Compound & Space group & Functional & Bulk modulus [GPa] \\
\hline
HfNb & Imma & r²SCAN & 127 \\